DFT results

hexagonal Re2Pt2B (P6_3/mmc) by r2SCAN → magnetic moment 0.0 μ_B/atom
cubic NaLiBa2F6 (Fm-3m) by r2SCAN → magnetic moment 0.0 μ_B/atom
tetragonal Li2ZnF4 (I-42m) by rev-vdW-DF2 → magnetic moment 0.0 μ_B/atom
ZrTiNi (Imma) by r2SCAN → magnetic moment 0.0 μ_B/atom
hexagonal Hf3N2S (P6_3/mmc) by r2SCAN+rVV10 → magnetic moment 0.0 μ_B/atom
orthorhombic Zr3Ga (Pnma) by PBE → magnetic moment 0.0 μ_B/atom
Ba2SrWO6 (R-3) by r2SCAN+rVV10 → magnetic moment 0.0 μ_B/atom
tetragonal VReO6 (P4mm) by r2SCAN → magnetic moment 0.0 μ_B/atom
rhombohedral LiClF2 (R-3m) by r2SCAN+rVV10 → magnetic moment 0.0 μ_B/atom
tetragonal K2BeCrF6 (I4/mmm) by r2SCAN+U (remark: the magnetic order is undecided) → magnetic moment 0.4 μ_B/atom
KNaTeS2 (Cmc21) by r2SCAN+rVV10 → magnetic moment 0.0 μ_B/atom
orthorhombic Ca4NF5 (Immm) by r2SCAN+rVV10 → magnetic moment 0.0 μ_B/atom
trigonal AgGdTe2 (P3m1) by r2SCAN → magnetic moment 0.0 μ_B/atom
orthorhombic KNaAg2Cl4 (Pmmm) by r2SCAN → magnetic moment 0.0 μ_B/atom
ScSbO4 (Cmmm) by r2SCAN → magnetic moment 0.0 μ_B/atom
rock-salt MnN (Fm-3m) by r2SCAN → magnetic moment 0.0 μ_B/atom
rhombohedral LiMgCl3 (R-3) by r2SCAN+rVV10 → magnetic moment 0.0 μ_B/atom
rhombohedral RbGeF3 (R3m) by r2SCAN → magnetic moment 0.0 μ_B/atom
monoclinic Cd3AsBr3 (Pm) by r2SCAN+rVV10 → magnetic moment 0.0 μ_B/atom
LiCrO2 (Fd-3m) by r2SCAN+U → magnetic moment 0.0 μ_B/atom
ZrNbCN (P4/mmm) by r2SCAN → magnetic moment 0.0 μ_B/atom
Ti2AuN MAX phase by r2SCAN → magnetic moment 0.0 μ_B/atom
trigonal TaNbS2Cl2 (P3m1) by vdW-DF-cx → magnetic moment 0.0 μ_B/atom
hexagonal Sc3Ir3SiP2 (P-62m) by r2SCAN → magnetic moment 0.0 μ_B/atom
triclinic NaZn2ReN4 (P-1) by r2SCAN → magnetic moment 0.0 μ_B/atom
rhombohedral Y9Ir7 (R-3) by r2SCAN → magnetic moment 0.0 μ_B/atom
PrTmCo2O6 (R3) by r2SCAN (remark: 4f moments left out) → magnetic moment 0.0 μ_B/atom
monoclinic CaY2Te4 (P2/m) by r2SCAN+rVV10 → magnetic moment 0.0 μ_B/atom
tetragonal Rh2IrH2 (I4/mmm) by r2SCAN → magnetic moment 0.3 μ_B/atom
rhombohedral GeSe (R3m) by vdW-DF-cx → magnetic moment 0.0 μ_B/atom
AcOsN2 (P4/mmm) by PBEsol → magnetic moment 0.0 μ_B/atom
BePdS2 (P-4m2) by r2SCAN → magnetic moment 0.0 μ_B/atom